formula  symmetry  case  theory  remark  result
Si2N2O  -  recoiling Si atom, sinoite structure, axes c < b < a, bonded to 3 N and 1 O, 200-atom cell at 0 K, kicked about 3° off [010], 31° from pointing at a bonded neighbour, on a line that passes 0.9 Å from the N atom 1.5 Å ahead, one trajectory after a recoil of 51.4 eV  r2SCAN molecular dynamics  -  ΔE_pot at 415.72 fs (relative to the pristine crystal) 21.57 eV; ΔE_pot at 622.09 fs (relative to the pristine crystal) 18.33 eV
indium gallium zinc oxide (InGaZnO4)  -  O recoil, layered, Ga/Zn-ordered structure, axes b < a < c, bonded to 2 Ga and 2 Zn, 182-atom cell at 0 K, kicked about 3° off the line of one of its bonds, towards that neighbour, 3° from pointing at a bonded neighbour, 82° from the c axis, on a line that passes 0.1 Å from the Ga atom 1.9 Å ahead, one trajectory after a recoil of 35.7 eV  r2SCAN molecular dynamics  may be off, as a trajectory didn't conserve energy well  ΔE_pot at 312.73 fs (relative to the pristine crystal) 15.34 eV; ΔE_pot at 470.23 fs (relative to the pristine crystal) 13.90 eV; ΔE_pot at 702.72 fs (relative to the pristine crystal) 10.73 eV
ordered In0.5Ga0.5As  -  Ga recoil, single 11.9 eV PKA trajectory in CuAu-ordered zinc blende, 144-atom cell, T = 0 K, struck atom bonded to 4 As, kick [0.33 -1 -0.5] at 25° from the nearest bond, line passing 1.0 Å from the As atom 2.3 Å ahead  r2SCAN molecular dynamics  -  ΔE_pot at 6.96 fs (relative to the pristine crystal) 0.84 eV; ΔE_pot at 8.99 fs (relative to the pristine crystal) 1.49 eV; ΔE_pot at 13.29 fs (relative to the pristine crystal) 3.38 eV; ΔE_pot at 18.23 fs (relative to the pristine crystal) 5.23 eV; ΔE_pot at 27.94 fs (relative to the pristine crystal) 3.59 eV; ΔE_pot at 40.45 fs (relative to the pristine crystal) 3.71 eV
Sb2Te3  -  Sb recoil, tetradymite structure, PKA bonded to 6 Te, 140-atom supercell at 0 K, r2SCAN+rVV10 lattice, recoil along [-0.49 -0.51 1 -0.26], 24° from the nearest bond direction, impact parameter 1.3 Å with the Te atom 2.9 Å ahead, single trajectory at 13.1 eV recoil energy  PBEsol on r2SCAN geometries  not checked against measurements  maximum potential energy along the trajectory relative to the perfect crystal 9.20 eV
cubic indium phosphide (InP)  F-43m, No. 216  P recoil, struck atom bonded to 4 In, 14.3 eV transferred, single event, 144 atoms per cell, 0 K, initial momentum along [-0.2 -1 -0.57], 29° off the direction to a bonded atom, In lying 2.2 Å downrange at a lateral offset of 1.2 Å  r2SCAN molecular dynamics  -  ΔE_pot at 433.84 fs (relative to the pristine crystal) 9.52 eV; ΔE_pot at 652.87 fs (relative to the pristine crystal) 8.72 eV
cubic magnesium oxide (MgO)  Fm-3m, No. 225  Mg recoil, 184-atom simulation box at 0 K, individual trajectory at recoil energy 74 eV, 6 bonded O neighbours, impulse along [-1 -0.88 -0.23] at 42° to the direction towards one of them, Mg atom 2.9 Å forward along the recoil axis and 0.6 Å off it  RPBE on r2SCAN geometries  not checked against measurements  maximum potential energy along the trajectory relative to the perfect crystal 47.66 eV
cubic aluminum arsenide (AlAs)  F-43m, No. 216  As recoil, 4-fold coordinated by Al, 144 atoms in the cell, 0 K, knock-on direction ≈3° from [-1-1-1] and 3° from an outward bond vector, Al atom 2.5 Å ahead and 0.1 Å off that line, one run with recoil energy 11.9 eV  r2SCAN molecular dynamics  -  ΔE_pot at 61.25 fs (relative to the pristine crystal) 7.46 eV; ΔE_pot at 92.46 fs (relative to the pristine crystal) 8.75 eV; ΔE_pot at 136.29 fs (relative to the pristine crystal) 8.72 eV; ΔE_pot at 204.46 fs (relative to the pristine crystal) 8.01 eV; ΔE_pot at 301.86 fs (relative to the pristine crystal) 8.85 eV; ΔE_pot at 452.82 fs (relative to the pristine crystal) 7.37 eV
AlF3  -  recoiling F atom, α-AlF3 structure, bonded to 2 Al, 176-atom cell at 0 K, kicked along [-0.81 -0.19 1 0.1], 79° from pointing at a bonded neighbour, on a line that passes 0.8 Å from the F atom 3.3 Å ahead, one trajectory after a recoil of 35.7 eV  RPBE on r2SCAN geometries  not checked against measurements  maximum potential energy along the trajectory relative to the perfect crystal 23.87 eV
cubic aluminum antimonide (AlSb)  F-43m, No. 216  Al recoil, struck atom bonded to 4 Sb, 20.6 eV transferred, single event, 144 atoms per cell, 0 K, initial momentum along [-1 0.15 0.55], 46° off the direction to a bonded atom, Sb lying 5.0 Å downrange at a lateral offset of 1.2 Å  r2SCAN molecular dynamics  -  ΔE_pot at 3.72 fs (relative to the pristine crystal) 0.75 eV; ΔE_pot at 5.62 fs (relative to the pristine crystal) 1.60 eV; ΔE_pot at 7.56 fs (relative to the pristine crystal) 2.65 eV; ΔE_pot at 10.59 fs (relative to the pristine crystal) 4.14 eV; ΔE_pot at 15.88 fs (relative to the pristine crystal) 4.62 eV; ΔE_pot at 24.41 fs (relative to the pristine crystal) 4.92 eV
MoS2  -  recoiling Mo atom, 2H polytype, bonded to 6 S, 150-atom cell at 0 K, at r2SCAN+rVV10's lattice, kicked along [-1 0.5 0.5 0.29], 24° from pointing at a bonded neighbour, on a line that passes 1.0 Å from the S atom 2.2 Å ahead, one trajectory after a recoil of 20.6 eV  r2SCAN molecular dynamics  -  ΔE_pot at 67.62 fs (relative to the pristine crystal) 15.27 eV; ΔE_pot at 102.42 fs (relative to the pristine crystal) 15.67 eV; ΔE_pot at 152.73 fs (relative to the pristine crystal) 15.83 eV; ΔE_pot at 228.21 fs (relative to the pristine crystal) 13.90 eV; ΔE_pot at 339.54 fs (relative to the pristine crystal) 14.04 eV; ΔE_pot at 509.41 fs (relative to the pristine crystal) 12.26 eV
hexagonal gallium nitride (GaN)  P63mc, No. 186  N recoil, WZ, PKA coordinated by 4 Ga, 192 atoms, 0 K, [-0.79 -0.21 1 -0.34] recoil, 40° to a PKA→bonded neighbor vector, impact parameter b = 1.2 Å for Ga 1.5 Å downrange, single run, E_PKA = 42.8 eV  r2SCAN molecular dynamics  -  ΔE_pot at 2.32 fs (relative to the pristine crystal) 3.27 eV; ΔE_pot at 3.73 fs (relative to the pristine crystal) 8.02 eV; ΔE_pot at 5.2 fs (relative to the pristine crystal) 11.71 eV; ΔE_pot at 7.88 fs (relative to the pristine crystal) 11.46 eV; ΔE_pot at 11.75 fs (relative to the pristine crystal) 15.09 eV; ΔE_pot at 17.07 fs (relative to the pristine crystal) 17.08 eV
tungsten sulfide (WS2)  -  S recoil, 2H stacking, PKA with 3 bonded W, 150-atom cell, 0 K, lattice from r2SCAN+rVV10, launched along [0.8 -1 0.2 -0.14] (60° from a bonded neighbour), path 1.4 Å from the S atom 2.8 Å in front, one trajectory with 14.3 eV recoil energy  r2SCAN molecular dynamics  -  ΔE_pot at 3.65 fs (relative to the pristine crystal) 0.69 eV; ΔE_pot at 6.16 fs (relative to the pristine crystal) 1.73 eV; ΔE_pot at 8.78 fs (relative to the pristine crystal) 3.05 eV; ΔE_pot at 11.56 fs (relative to the pristine crystal) 4.42 eV; ΔE_pot at 17.73 fs (relative to the pristine crystal) 6.57 eV; ΔE_pot at 26.43 fs (relative to the pristine crystal) 7.45 eV